Calculated properties

When Nb5Mo3 (P4/mmm) (+2% biaxial strain in the (100) plane, other dimensions held) is calculated with OFR2, the average DOS within approximately ±0.2 eV of the Fermi level is 0.885 states/eV per atom.

We ran vdW-DF-cx on Au4Al (I4/m, No. 87) and found that its computed E_gap is 0.00 eV. In the lab, Au4Al (P213) shows a band gap of 0 eV (a metal, no gap).

We ran LDA on Na5LiO6 (Cm) (remark: doubtful) and found that its mh* (harmonic average over directions) is 4.096 m₀.

When Ca3AlO (Pm-3m, No. 221) (ε_[110] = +1%, uniaxial) is calculated with LDA (remark: doubtful: the k-mesh, or the interpolation on it, may be too coarse), the ΔE vs. the undeformed cell is 0.606 meV per atom and the σ_uniaxial (tensile > 0) is 0.869 GPa.

We ran LDA on Cs2NaP (P6_3/mmc, No. 194) (remark: doubtful: it relaxed to a cell whose proportions differ from the given one's by over 8%) and found that its mh* (harmonic average over directions) is 2.108 m₀ and its highest zone-center phonon frequency of the computed cell is 182.0 cm⁻¹.

We ran r2SCAN on MgZn4S4Te (R3m, No. 160) and found that its calculated density is 4.108 g/cm³, its ⟨dNN⟩ is 2.376 Å, its a-axis length is 3.956 Å, its c-axis lattice parameter is 48.47 Å and its mean Mg-site bond distance (CN = 4) is 2.433 Å.

We ran RPA@r2SCAN on BaLaCoO4 (I4mm) and found that its heat of formation is -2.55 eV/atom.

When Zr5VNb6 (Imm2) is calculated with PBEsol, the volume per atom is 18.9 Å³ per atom.

When TaRu2Co (P4/mmm, No. 123) is calculated with HSE06, the average DOS within approximately ±0.2 eV of the Fermi level is 0.760 states/eV per atom and the ⟨vF⟩ is 5.237 10⁵ m/s.

When SrCaPtAg (C2, No. 5) is calculated with AM05, the average DOS within approximately ±0.4 eV of the Fermi level is 0.420 states/eV per atom.

We ran PBEsol+DMFT on MnSi2 (P6422) and found that its largest local d moment surviving at long times in the paramagnet is 0.664 Bohr magnetons, its maximum short-time (τ = 0) d-shell moment is 1.923 Bohr magnetons and its quasiparticle mass renormalisation is 1.804.

We ran DD-r2SCANH on ZnTe (P63mc) and found that its computed direct band gap is 2.522 eV. Measurements on ZnTe (cubic, F-43m) find a band gap of 2.26 eV (300 K).

We ran PBEsol on KGaSnS4 (I-4, No. 82) (biaxial ε∥ = -1.5%, (001) plane) and found that its ΔE vs. the undeformed cell is 1.544 meV per atom and its average in-plane stress (σxx + σyy)/2 (tensile > 0) is -0.591 GPa.

When BaMgAg2V2O8 (P-3, No. 147) is calculated with LDA, the heat of formation is -2.43 eV/atom.

We ran vdW-DF2 on HfRuIrAl (F-43m) (+2% uniaxial strain along [111]) and found that its ΔE vs. the undeformed cell is 4.393 meV per atom and its σ_uniaxial (tensile > 0) is 4.268 GPa.

When Cs4Sn4BrCl11 (Pm, No. 6) is calculated with r2SCAN, the volume per atom is 32.9 Å³ per atom.